Simulation summary

trigonal Li2ZrF6 by revPBE+D3 (remark: the highest polar mode's) -> TO phonon frequency at Γ 476 cm-1